- CuRh (space group P4/mmm, No. 123): GGA-PBEsol density of states within about 0.4 eV of the Fermi energy 1.444 states/eV per atom, shear modulus (VRH average) 65.11 GPa, polycrystalline Young's modulus (Hill) 177.8 GPa, ω_max(Γ) of the simulation cell 268.2 cm⁻¹, mixing energy relative to Rh and Cu in the Fm-3m structure 164.8 meV per atom, Hill-averaged Poisson ratio 0.365